Computed values

formula & space group & system & functional & remark & result \\
\hline
Pt3Ge2 & Cmcm & - & LAK & doubtful: it includes the strain energy of another functional's geometry & E$_{form}$ -0.40 eV atom⁻¹ \\
WO3 & Pbcn & at 12 GPa & HSE06 & doubtful: two programs disagree under PBEsol & average nearest-neighbor distance 1.774 Å; d$_{min}$(W–first shell) 1.749 Å; first-shell W bond distance (max.) 2.072 Å \\
Cu$_2$CaGeTe$_4$ & I$\bar{4}$2m & (100) in-plane biaxial strain of -2.4% & PBEsol+D3 & - & V/N 28.3 A^3/atom \\
RuNiGe (ruthenium nickel germanide) & P4/nmm & - & LDA & - & density of electronic states g(E) within roughly 0.2 eV on either side of the Fermi level 1.422 states/eV per atom; near-E$_F$ spin polarization -9.08 %; largest local spin magnetic moment μ$_{spin}$ 0.220 μB \\